| Compound | System | Method | Remark | ¹⁷O QCC (C_Q) [MHz] |
|---|---|---|---|---|
| glassy InGaZnO₄ | O atom (bonded to 2 Ga and 1 Zn; 2.94 Å from the defect) at an O vacancy holding one H (charge +1; as H on metal; the missing O was bonded to 1 In and 3 Ga; nearest metals Ga at 2.0 Å, Ga at 2.3 Å, Ga at 2.4 Å, In at 2.5 Å and Ga at 3.7 Å) | HSE06 on r²SCAN geometries | such values missed their lab check; a learned potential made the glass | 5.43 |